With r2SCAN+SOC, we obtain for the Ti-Ru-Rh-Al compound Ti2Ru3RhAl2 (No. 123) a mean density of states in a window of roughly ±0.2 eV centred on EF of 0.290 states/eV per atom.
With r2SCAN, we obtain for cobalt palladium copper nitride (CoPdCu2N) (No. 123) (-4.5% biaxial strain in the (001) plane, other dimensions held) a lowest optical phonon frequency at Γ (imaginary shown as negative) of 151.5 cm⁻¹.
With PBEsol, we obtain for Ge2HfSi2Ti (No. 5) a calculated E_gap of 0.00 eV.
With HSE06, we obtain for La3O4ScSe4 (No. 5) a calculated E_gap of 1.24 eV.